Simulation summary

Crystal & Symmetry & Case & Functional & Remark & Result \\
\hline
unfunctionalized (10$\bar{1}$0) face of ZnO in the wurtzite structure & - & Hf atom (in Cl2Hf; bonded to 2 Cl, and to 4 O of the surface) of the adsorbed product of the step HfCl3* → HfCl2* + Cl* (earlier: HfCl4 dissociates at its bond to Cl), coverage = 0.75/nm2 & r²SCAN ΔSCF on r²SCAN+rVV10 geometries & its lab check passed, but had no case like this; its calibration, in a metal, may not carry over; the product may have lower forms; less sure for a transition metal in a compound & Hf 4f7/2 binding energy (referenced to the vacuum level of the adsorbate-free surface, calibrated to one measured line) 21.90 eV \\
splitting of Sc(C$_{2}$H$_{4}$)I$_{2}$* into ScI$_{2}$* + C$_{2}$H$_{4}$* on the mixed aluminum/scandium-terminated Al$_{3}$Sc(111) surface & - & - & RPBE//rev-vdW-DF2 & - & reaction barrier measured from the adsorbed reactant 0.27 eV \\
gas-phase dissociative ionization e⁻ + ZrCl4(thf) → ZrCl4 + THF⁺ + 2 e⁻ & - & thf: tetrahydrofuran & r²SCAN-D4//ωB97X-D3(BJ) & not checked against measurements & thermochemical onset at 0 K 9.81 eV \\
H added to a Ga vacancy near the interface of amorphous HfO$_{2}$ on amorphous InGa$_{3}$Zn$_{2}$O$_{8}$ & - & a-InGa$_{3}$Zn$_{2}$O$_{8}$ side of interface 1, d = 3.0 Å & HSE06 & one site in one model; the defect moves or rebonds away from this site; includes a wider rearrangement of the stack; the passivant doesn't stay bonded at the defect; its depth differs with its charge; not checked against measurements & E$_{bind}$ of H (isolated-atom reference, positive = stable against loss of the atom), same charge +1 with and without the atom 5.12 eV \\
regular Ga–O bond near the interface between amorphous InGaZn$_{4}$O$_{7}$ and amorphous HfO$_{2}$ on top of it & - & 2.1 Å into the amorphous InGaZn4O7 from interface 1, total charge 0, reaction: Ga-O + H2 → Ga-H + H-O & HISS & one path at one site in one model; the products have a lower arrangement; not checked against measurements & activation energy of the reverse reaction 0.52 eV; reaction energy -0.17 eV \\
GaInZnO$_{4}$ & R3m & platinum incorporated on the indium sublattice ($\mathrm{Pt_{In}}$), ordered cell, defect charge +1, defect density 1e20 cm⁻³, scattering by free carriers not included & r²SCAN + T-matrix and Boltzmann transport & this method missed its lab check on dopants that give free carriers; the real, disordered material conducts heat much less well & average phonon-defect scattering rate at 0.5 THz due to the mass difference only 0.0077 ns⁻¹; average phonon-defect scattering rate at 1 THz due to the mass difference only 0.13 ns⁻¹; average phonon-defect scattering rate at 1.5 THz due to the mass difference only 0.97 ns⁻¹; average phonon-defect scattering rate at 2 THz due to the mass difference only 11 ns⁻¹; average phonon-defect scattering rate at 3 THz due to the mass difference only 18 ns⁻¹; average phonon-defect scattering rate at 4 THz due to the mass difference only 31 ns⁻¹ \\
disordered RuO2 layer on Ru(0001), with 3.8 OH per nm² (a model of ruthenium's native oxide) versus amorphous SiO2 with 4.1 OH per nm² & - & initial uptake of HfCl4 after the inhibitor acetic acid (100 Pa; a layer with a one-molecule gap in each cell wherever it stays), under 10 Pa of precursor & transition-state theory on optB88-vdW//r²SCAN+rVV10 (no better than guessing on published processes) & r2SCAN+rVV10 missed its lab check on sticking probabilities; first steps on ideal surfaces, not a film's selectivity; one patch of a glass that a learned potential made; the slab has a lower form; this approach missed its lab check on selectivity; uptake on SiO2 may be too low; uptake on oxidised Ru is rough & log10 of the uptake rate on oxidised Ru over that on SiO$_{2}$ at 150 °C 0.0 \\
NH$_{2}$/NH-terminated amorphous Si$_{3}$N$_{4}$ (4.3 NH$_{2}$/nm², 4.3 NH/nm²) & - & Si3H8 adsorbed, in-plane cell area 1.16 nm² & HSE06-D3(BJ)//r²SCAN+rVV10 & not checked against measurements; one patch of a glass that a learned potential made; the slab has a lower form & adsorption energy for molecular (undissociated) adsorption, negative if favorable -0.80 eV \\
amorphous 5:1:3 indium-gallium-zinc oxide & - & O atom (bonded to 4 In; 3.50 Å from the defect) at an O vacancy (charge 0; the missing O was bonded to 4 In; nearest metals In at 1.8 Å, In at 2.2 Å, In at 2.3 Å, In at 2.5 Å and In at 3.7 Å) & r2SCAN & such values missed their lab check; a learned potential made the glass & ¹⁷O quadrupole coupling constant (C_Q) -0.36 MHz; quadrupole asymmetry parameter η 0.74 \\
layer of O adatoms on the (111) surface of Ni & - & slab cell with a surface area of 0.85 nm² & optB88-vdW//rev-vdW-DF2 & not checked against measurements & average formation energy per adsorbate at a coverage of 15.3 nm⁻², relative to gas-phase O$_{2}$ -1.49 eV; average formation energy per adsorbate at a coverage of 16.5 nm⁻², relative to gas-phase O$_{2}$ -1.31 eV \\
gas-phase protolysis SiH3N(CH3)2 + CH3OH → SiH2(N(CH3)2)(OCH3) + H2 & - & - & ωB97X-D3(BJ) & - & length of the reacting Si–H bond in the first reactant 1.49 Å; Mayer's bond order for the reacting silicon-hydrogen bond in the first-listed reactant 0.95; Si partial charge in the first reactant (Hirshfeld scheme) 0.34 e; R_H–O (reacting bond in reactant 2) 0.96 Å; H-O Mayer BO (reacting bond, reactant 2) 0.98 \\
alpha-Al$_{2}$O$_{3}$ & - & zirconium incorporated on the aluminum sublattice ($\mathrm{Zr_{Al}}$), charge 0, spin 1/2, about C1 symmetry, nucleus: Zr with 6 O at 1.99 to 2.19 Å, part of the defect and with the most spin & PBEsol on HSE06 geometries & hardly checked against measurements for such a metal; much of the isotropic part may be the PAW potential's error; the isotropic part is numerically unsure by about 3 MHz; the orbital term is left out, and may be large; the isotropic part lacks core polarization & a$_{iso}$(⁹¹Zr) 97.7 MHz \\